formula; symmetry; system; method; remark; result
TiSi2; Cmcm; interstitial Li; r²SCAN; not checked against measurements; dissolution energy of Li, referenced to bulk Li 2.02 eV
tetragonal Al3Ti; I4/mmm; Cr_Al, lowest-energy inequivalent site, rich limits bounded by the elemental phases or spontaneous vacancy formation, competing compounds not considered; r²SCAN; not checked against measurements; "heat of solution of bulk chromium at the Ti-rich limit 0.72 eV; heat of solution of bulk chromium at the Al-rich limit 1.30 eV"
Mg atom inserted into amorphous ZrSiO4; -; defect charge +2, EF at mid-gap, mean over cells (lowest-energy site in each); PBEsol on r²SCAN geometries; "not checked against measurements; a learned potential made the glass"; "dissolution energy relative to bulk Mg -3.49 eV; insertion energy relative to an isolated Mg atom -5.20 eV"
an extra Rh atom in amorphous GeS2; -; charge -1, Fermi level at mid-gap, mean over cells' lowest sites; r²SCAN; "not checked against measurements; a learned potential made the glass; the guest binds to a flaw of the glass in some cells"; "dissolution energy relative to bulk Rh -0.36 eV; insertion energy relative to an isolated Rh atom -5.77 eV"